First-principles data

| Formula | Space group | Case | Functional | Remark | Result |
|---|---|---|---|---|---|
| Mg₃Ge | P6₃/m, #176 | - | SCAN | doubtful: the k-mesh, or the interpolation on it, may be too coarse | N(E) within ~0.2 eV of EF 0.377 states/eV per atom |
| ZrWN₂ | P3̄m1, #164 | - | HSEsol | - | calculated band gap Eg 0.0 eV |
| Al₆C₃P₂ | R3̄m, #166 | - | DFT-PBE | - | density 2.688 g/cm3; average distance from each atom to its closest neighbor 2.110 Å; unit cell dimension a 3.510 Å; c-axis lattice parameter 45.13 Å; mean P-site bond distance (CN = 4) 2.303 Å |
| SrYIr₄C₄ | F222, #22 | under 8 GPa pressure | DFT-PBEsol | - | distance from Ir to its farthest first-shell neighbor 2.169 Å; ΔV/V -3.465 % |
| GeScInTe₄ | Cmme, #67 | - | PET-MAD-S 1.6 (machine-learned potential) | - | K0 41 GPa |
| Pb₂TiSnO₆ | P4mm, #99 | (001) in-plane biaxial strain of +1% | MACE-MPA-0 (machine-learned potential) | - | strain energy per atom 1.234 meV per atom; mean biaxial stress (tension positive) 1.556 GPa |
| Sc₅In₂N₇ | C2/m, #12 | - | MACE-MPA-0 (machine-learned potential) | - | minimum optical phonon frequency ω_min at the Γ point (imaginary modes negative) 102.1 cm⁻¹ |
| In5AlSb2As4 | Pmm2 | - | SevenNet-l3i5 (machine-learned potential) | - | cell volume per atom 31 A^3/atom |